Computed values

bcc-Mo bicrystal, asymmetric Σ23 (5 -14 3)/(-5 -13 6), 40.5°, with O interstitial at the boundary, site ranked 45 of 86 from the most stable by a learned potential, 0.66 solute atoms per nm² | DFT-r2SCAN (remark: not checked against measurements) | segregation energy from its most stable site in bulk Mo (negative if bound) -1.67 eV